compound	symmetry	theory	result
cesium yttrium protactinium selenide (Cs3Y2PaSe6)	#12	r2SCAN+rVV10	minimum Y–Se interatomic distance 2.89 angstrom; minimum Pa–Se interatomic distance 2.91 angstrom; minimum Cs–Se interatomic distance 3.55 angstrom
Rh-Cr-Ga compound Rh2CrGa	#139	r²SCAN	volume-normalized absorption cross section of a small nanosphere in water (400–700 nm) 12 μm²/μm³; volume-normalized absorption cross section of a small nanosphere in water (700–1350 nm) 3.2 μm²/μm³
zirconium gallium nitride (Zr2GaN)	#160	r²SCAN	electric field gradient V_zz at Ga -16.0 ×10²¹ V/m²; EFG asymmetry (Ga) 0.00; Ga quadrupolar coupling magnitude 66.2 MHz; maximum gallium nuclear quadrupole resonance (NQR) frequency 33.1 MHz; electric field gradient V_zz at N -0.12 ×10²¹ V/m²; EFG asymmetry (N) 0.00
Fe-Rh-Cu compound FeRhCu	#129	r²SCAN	D(E_F) 0.50 per eV per atom
Cu3Zn2Si	P63/mmc	r²SCAN	calculated band gap 0.00 eV
RbU(SO4)2	P63/mmc	r2SCAN+U shifted to the HSE06 gap	E_onset (direct absorption, α = 1/μm) 3.64 eV; calculated optical absorption onset relative to E_g 0.33 eV; E_onset (direct absorption, α = 10/μm) 4.77 eV; α_dir(589 nm) 0.00 per μm; η_max of an ideal 0.5 μm thick solar cell (direct transitions only) 0.8 %
HoNiAl2	Cmcm	r²SCAN	real part of the dielectric function at 633 nm -1.7; imaginary permittivity ε″ at 633 nm 20
Ba3ZnNp2O9	P-3m1	r²SCAN	average electron effective mass 4.10 mₑ